Simulation summary

- adsorbed Ni6 cluster on an α-cristobalite SiO2(101) slab with areal densities of 2.4 nm⁻² for OSi(CH3)3 and 2.4 nm⁻² for OH: r2SCAN+rVV10 (remark: this method missed its lab check; reactions weren't searched for, so a lower one may exist) relative energy of the surface-bond-cleaving geometry versus the lowest-lying intact geometry -1.95 eV
- a 6-atom Zn cluster on Si(100)-(2×1), with one H on each dimer atom: r2SCAN+rVV10 (remark: this method missed its lab check; reactions weren't searched for, so a lower one may exist) relative energy of the surface-bond-cleaving geometry versus the lowest-lying intact geometry -0.20 eV
- adsorbed 6-atom Pt cluster on hydroxylated monoclinic-phase HfO2(-111) carrying 2.3 terminal and 2.3 bridging OH per nm²: r2SCAN+rVV10 (remark: this method missed its lab check; reactions weren't searched for, so a lower one may exist) relative energy of the surface-bond-cleaving geometry versus the lowest-lying intact geometry -0.29 eV